Computed values

- orthorhombic Al₂ZrB₄ in Immm, #71: anisotropic Eliashberg theory in r2SCAN Tc within anisotropic Migdal-Eliashberg theory at the r2SCAN level 6.8 K
- Lu3Th in Pm-3m: anisotropic Eliashberg theory in r2SCAN Tc within anisotropic Migdal-Eliashberg theory at the r2SCAN level 1.7 K
- tetragonal Au₂Pt in I4/mmm, #139: anisotropic Eliashberg theory in r2SCAN Tc within anisotropic Migdal-Eliashberg theory at the r2SCAN level 0.0 K
- tetragonal CuPdH in P4/mmm, #123: anisotropic Eliashberg theory in r2SCAN Tc within anisotropic Migdal-Eliashberg theory at the r2SCAN level 2.2 K